Computed values

compound & system & method & remark & ionic polarization calculated from formal charges [μC/cm²] \\
\hline
coherent rutile TiO₂/HfO₂ multilayer with periodic (110) stacking & alternating 3 and 1 cation layers, stress-free, space group Pm, axes of the ideal rutile cell with a ≤ b & LDA & not checked against measurements; the rutile cell can't hold a distortion that may lower it; the cell is polar, so this may be a frozen ferroelectric's response; its symmetry isn't settled; undoped rutile TiO2 comes out much too soft & 7.0 \\